First-principles data

a free-standing (101) film of 8 cation layers cut from polar orthorhombic (Pca21) Hf0.5Zr0.5O2, polar axis c, Hf and Zr in alternate planes, with 1 × (O replaced by NH) on each face per 37 Å² cell by HSE06 on r²SCAN+rVV10 geometries (remark: not checked against measurements; includes the effect of the field from its faces' net charge; it may have no barrier to the lower form; only metastable) => surface excess energy per unit area, averaged over the top and bottom surfaces and referenced to the crystal and free NH₃ and H₂O at 0 K 2.194 J m-2, total energy referenced to the monoclinic (P21/c) bulk crystal and isolated NH₃ and H₂O at T = 0 K 696.5 meV per cation
freestanding HfO₂ membrane with (101) faces and 8 cation layers, derived from the polar oIII polymorph (Pca2_1), polar axis c, with 1 HF taken up on each face per 36 Å² cell by r²SCAN+rVV10 (remark: not checked against measurements; includes the effect of the field from its faces' net charge; it may have no barrier to the lower form; only metastable) => slab energy in excess of the bulk crystal and free HF at 0 K, divided by the total area of both surfaces 1.005 J m-2, energy with respect to the bulk monoclinic (P21/c) phase and isolated HF at 0 K 330.1 meV per cation, energy relative to the most stable structure found for this film 41 meV per cation
freestanding ZrO₂ membrane with (011) faces and 6 cation layers, derived from the polar oIII polymorph (Pca2_1), polar axis c, bare by LDA on r²SCAN+rVV10 geometries (remark: not checked against measurements; includes the effect of the field from its faces' net charge; it may have no barrier to the lower form; only metastable) => slab energy in excess of the bulk crystal divided by the total area of both surfaces 1.914 J m-2, ΔE vs. bulk monoclinic (P21/c) 793.5 meV per cation
unsupported w-AlN(0001) film (P6_3mc, 6 cation layers), 2×2 cell, with 1 × (NH2⁻ added on the positive face and H⁺ added on the negative face) per 33 Å² cell by r²SCAN on r²SCAN+rVV10 geometries (remark: not checked against measurements; unsure, as the film's gap is nearly or fully closed in r2SCAN+rVV10; without spin, though a triplet is lower in r2SCAN+rVV10; includes the effect of the field from its faces' net charge; it may have no barrier to the lower form; only metastable) => slab energy in excess of the bulk crystal and free NH₃ at 0 K, divided by the total area of both surfaces 2.552 J m-2, formation energy from bulk wurtzite (P63mc) and free NH₃ molecules at 0 K 442.3 meV per cation